Within r2SCAN+rVV10, tetragonal Ag2 As1 Cu1 Se4(110) surface (I-4, No. 82) (Se-terminated, with AgCu beneath) is found to have an E<sub>vac</sub> − E<sub>F</sub> of 5.73 eV. Within r²SCAN, hexagonal B2 Ir3 Y1(10-11) surface (P6/mmm, No. 191) (B-terminated, with YIr<sub>2</sub> beneath) is found to have an E<sub>vac</sub> − E<sub>F</sub> of 3.98 eV. Within r²SCAN, tetragonal Ge1 La1 Sc1(001) surface (I4/mmm, No. 139) (La-terminated, with Ge beneath) is found to have an E<sub>vac</sub> − E<sub>F</sub> of 2.28 eV. Within r2SCAN+rVV10, monoclinic Nb1 Se3(100) surface (P2<sub>1</sub>/m, No. 11) (Se-terminated, with Se, Nb, Se, Se, Se, Se and Nb beneath) is found to have an E<sub>vac</sub> − E<sub>F</sub> of 4.36 eV. orthorhombic Ag2 Ga1 Sb1 Te4(111) surface (Fmm2, No. 42) (Ag-terminated, with Te beneath) was studied in r2SCAN+rVV10, where its E<sub>vac</sub> − E<sub>F</sub> equals 4.24 eV. rhombohedral Ca2 Ir3 Mn1(10-11) surface (R-3m, No. 166) (Ca-terminated, with MnIr<sub>2</sub> beneath) was studied in r²SCAN, where its E<sub>vac</sub> − E<sub>F</sub> equals 2.05 eV. The (100) surface of HfWSi (Pnma) (ending in Si over W) was studied in r²SCAN, where its E<sub>vac</sub> − E<sub>F</sub> equals 4.72 eV. Within r²SCAN, tetragonal Cu1 Fe1 Mn1 S4(100) surface (P4<sub>1</sub>22, No. 91) (terminated by 2 S, with 2 Fe beneath) is found to have an E<sub>vac</sub> − E<sub>F</sub> of 5.66 eV. The (111) surface of AuBe (P213) (ending in half a plane of Au over Be) was studied in r²SCAN, where its E<sub>vac</sub> − E<sub>F</sub> equals 4.72 eV. hexagonal Laves phase ScRu<sub>2</sub>(10-10) surface (Sc<sub>2</sub>Ru-terminated, with 2 Ru beneath) was studied in r²SCAN, where its E<sub>vac</sub> − E<sub>F</sub> equals 3.57 eV. triclinic La1 Mo6 S4 Se4(101) surface (P1, No. 1) (Se-terminated, with S beneath) was studied in r²SCAN, where its E<sub>vac</sub> − E<sub>F</sub> equals 5.14 eV. The (001) surface of Y5Mg13Cu5 (Cmcm) (ending in half a plane of Mg over Mg and Mg) was studied in r²SCAN, where its E<sub>vac</sub> − E<sub>F</sub> equals 3.35 eV. Within r²SCAN, tetragonal B2 Mg2 Rh5 V1(310) surface (P4/mbm, No. 127) (Mg-terminated, with B beneath) is found to have an E<sub>vac</sub> − E<sub>F</sub> of 4.28 eV. Within r²SCAN, orthorhombic Pd1 S4 U2(111) surface (Fdd2, No. 43) (terminated by half a layer of U, with S beneath) is found to have an E<sub>vac</sub> − E<sub>F</sub> of 4.19 eV. The (001) surface of TaMo5 (C2/m) (ending in Mo over Mo and Ta) was studied in r²SCAN, where its E<sub>vac</sub> − E<sub>F</sub> equals 3.82 eV. Within r²SCAN, orthorhombic Ga1 La4 Pd3(011) surface (Pmm2, No. 25) (La-terminated, with Pd, Pd, La and La beneath) is found to have an E<sub>vac</sub> − E<sub>F</sub> of 2.89 eV.